Simulation summary

rhombohedral InO3Sc (space group R3c, rhombohedral) | PBE | calculated energy gap: 2.69 eV
LiNbS3 (space group R-3), (11-20) surface, 6.1 Å film | HSE06@PBE | electron affinity: 4.91 eV
CuAlSiSe4 (space group I-4), neutral Cu-on-Si antisite, 35-atom cell | PBE (remark: doubtful) | total spin moment per cell: 0.195 μ_B | largest on-site spin moment: 0.031 μ_B
L11 CuNi (11-20) surface, slab thickness = 7.5 Å | PBEsol | total magnetic moment per atom: 0.19 Bohr magnetons per atom
trigonal CaF6Sr2 (11-20) surface (space group P-3m1, trigonal), slab thickness = 3.9 Å | LDA | electron affinity: 1.40 eV
monoclinic Mo2W3 (space group C2/m, monoclinic) | revPBE | density of states N(E) averaged over approximately E_F ± 0.2 eV: 0.507 states/eV per atom
monoclinic Hf2O8TiV (space group P2/m, monoclinic), neutral Vac_O defect (next to 2 Hf and 1 V), periodic cell with 24 atoms | PBEsol | mean outward relaxation of the nearest neighbours around the defect: 0.076 Å | greatest distance moved by any host atom: 0.159 Å
corundum-type O3Ti2, neutral V_Ti defect, periodic cell with 40 atoms | PBE | mean outward relaxation of the nearest neighbours around the defect: 0.130 Å | greatest distance moved by any host atom: 0.175 Å